DFT results

Within G0W0 from r2SCAN, plus r2SCAN's shift by spin-orbit coupling, Na2ZnSn2S6 (Fdd2) (after r2SCAN+rVV10 structural relaxation) is found to have a computed electronic band gap of 3.40 eV. In experiments on it, the band gap is 2.71 eV (orthorhombic).
Ag2PdO2 (Immm) (single point on the r2SCAN geometry) was studied in LC-ωPBE, where its computed electronic band gap equals 6.30 eV.